First-principles data

Within PET-OMat-S (machine-learned potential), P3Sb (space group Pm) (remark: doubtful: it relaxed to a cell whose proportions differ from the given one's by over 8%) is found to have an incompressibility of 35 GPa.

Within PBE+U, BaSrMn3F10 (space group C2/m) is found to have a volume of 15 Å3/atom.